DFT results

CoAgSiGe in Pmc21 | DFT (PBEsol) (remark: doubtful: the cell and its end members may not have kept one structure) | ΔH_mix relative to CoAgSi₂ (Pmc21) and CoAgGe₂ (Pmc21) -7.396 meV per atom